DFT results

Ba2 Cl1 Cu1 O2 in R3m, No. 160 was studied in r²SCAN+rVV10, where its lowest zone-center optical phonon frequency equals 37 1/cm and its max. Gamma-point phonon frequency (incl. LO/TO splitting) equals 696 1/cm.
Al2 Be3 Ni1 in Cmcm, No. 63 was studied in DFT (r2SCAN), where its lowest zone-center optical phonon frequency equals 168 1/cm and its maximum phonon frequency ω_max at the Gamma point (no NAC) equals 709 1/cm.
TlSe-type TlInSe2 was studied in r²SCAN+rVV10, where its lowest zone-center optical phonon frequency equals 21 1/cm and its max. Gamma-point phonon frequency (incl. LO/TO splitting) equals 235 1/cm.
Within r²SCAN+U, Cs2 F5 Ni1 in P4/mmm, No. 123 is found to have a lowest zone-center optical phonon frequency of 59 1/cm and a maximum phonon frequency ω_max at the Gamma point (no NAC) of 581 1/cm.
Within r²SCAN+rVV10, cubic TlI is found to have a lowest zone-center optical phonon frequency of 35 1/cm and a max. Gamma-point phonon frequency (incl. LO/TO splitting) of 88 1/cm.
Within r²SCAN+rVV10, antifluorite Be2C is found to have a lowest zone-center optical phonon frequency of 646 1/cm and a max. Gamma-point phonon frequency (incl. LO/TO splitting) of 958 1/cm.
As1 Na1 Ni1 in P4/nmm, No. 129 was studied in DFT (r2SCAN), where its lowest zone-center optical phonon frequency equals 67 1/cm and its maximum phonon frequency ω_max at the Gamma point (no NAC) equals 236 1/cm.
Within r²SCAN+U+rVV10, Br3 H1 I2 W2 in Ama2, No. 40 is found to have a lowest zone-center optical phonon frequency of 28 1/cm and a maximum phonon frequency ω_max at the Gamma point (no NAC) of 1482 1/cm.